Computed values

[r²SCAN+U] Fr3NiCl5 in C2/m: ρ_calc = 4.64 g/cm³, energy above the convex hull of competing phases = 36 meV/atom
[r2SCAN meta-GGA] Na3LaO3 in Pm-3m: ρ_calc = 3.69 g/cm³, energy above the convex hull of competing phases = 25 meV/atom, E_coh = 4.45 eV/atom
[r²SCAN+U, with Eu²⁺ and U = 5 eV] cubic perovskite CsEuF3: position of the lowest unoccupied 4f level (r2SCAN+U) = 15.2 eV, r2SCAN+U energy of the highest occupied 4f state = 4.8 eV
[r2SCAN meta-GGA] ZnGaAl6 in Fm-3m: net spin moment = 0.00 μ_B/atom
[r2SCAN meta-GGA] ScHfGe4 in Amm2: compression modulus = 101 GPa
[r2SCAN meta-GGA] LuRh3Tl2 in P-3m1: volume = 17.7 Å³ per atom
[r²SCAN+rVV10] ThTiF8 in Pm: ρ_calc = 4.73 g/cm³, energy above the convex hull of competing phases = 46 meV/atom, E_coh = 5.84 eV/atom
[r²SCAN+rVV10] K3Fe5S9 in P-3m1: maximum atomic magnetic moment μ_max = 3.71 Bohr magnetons, μ_0M_s = 0.00 T, magnitude of the spin polarisation of the Fermi-level density of states = 0.0 %, energy gain of the FM state over the most stable alternative spin configuration = -314 meV per magnetic atom